Calculated properties

According to PBEsol, neutral antisite Si on the Sn sublattice (Si_Sn) (site 1 of 2) in SnSi2Ge3 (No. 156) (pure-element reservoirs, 36-atom supercell) (remark: doubtful: it includes the strain energy of another functional's geometry) has an E_form of -0.09 eV.
At the PBE level, a neutral Ga-site vacancy (V_Ga) in gallium arsenide (GaAs) (No. 36) (biaxially strained by +1% in the (10-10) plane, supercell of 32 atoms, arsenic-rich) (remark: doubtful: it includes the strain energy of another functional's geometry) shows an E_form of 2.07 eV.
At the AM05 level, neutral O in an interstitial position (O_i) in ordered W0.5Mo0.5N (No. 156) (pure-element reservoirs, 32-atom supercell) (remark: doubtful: it includes the strain energy of another functional's geometry) shows an E_form of 2.67 eV.
At the r2SCAN level, a neutral Li-site vacancy (V_Li) (next to 4 Au and 4 Li) in AuLi2Ge (No. 216) (pure-element reservoirs, 32-atom supercell) shows an E_form of 1.26 eV.
According to rVV10, a neutral Te-site vacancy (V_Te) (site 3 of 4) in ordered W0.25Mo0.75SeTe (No. 156) (pure-element reservoirs, 36-atom supercell) has an E_form of 2.10 eV.
According to LDA, neutral antisite Si on the Ge sublattice (Si_Ge) in ordered Si0.5Ge0.5O2 (No. 65) (-2.25% equibiaxial strain parallel to (001) ({001} of the underlying tetragonal lattice), 24-atom simulation cell, pure elements as reservoirs) has an E_form of -3.68 eV.
According to PET-OMAD-S (machine-learned potential), a neutral Mo vacancy (site 2 of 3) in PtMo3Se8 (Pmm2) (24-atom cell, from the pure elements) (remark: doubtful: it includes the strain energy of another functional's geometry) has an E_form of 2.32 eV.
At the optB86b-vdW level, neutral antisite Ti on the vanadium sublattice (Ti_V) in Co2VTiSi2 (No. 31) (pure-element reservoirs, 24-atom supercell) (remark: doubtful: it includes the strain energy of another functional's geometry) shows an E_form of -0.74 eV.
At the LDA level, a neutral S-site vacancy (V_S) (site 3 of 3) in ordered W0.25Mo0.75S0.75Se1.25 (No. 156) (pure-element reservoirs, 36-atom supercell) (remark: doubtful: it includes the strain energy of another functional's geometry) shows an E_form of 3.51 eV.
At the PBE level, a neutral Sn-site vacancy (V_Sn) in SnNbS2 (No. 194) (pure-element reservoirs, 32-atom supercell) shows an E_form of 0.82 eV.
At the PBEsol level, a neutral S-site vacancy (V_S) in CdBeSeS (No. 25) (pure-element reservoirs, 32-atom supercell) shows an E_form of 2.59 eV.
According to RPBE, a neutral Al interstitial (Al_i) in ordered Al1.5In0.5O3 (No. 146) (pure-element reservoirs, 40-atom supercell) (remark: doubtful: it includes the strain energy of another functional's geometry) has an E_form of 6.51 eV.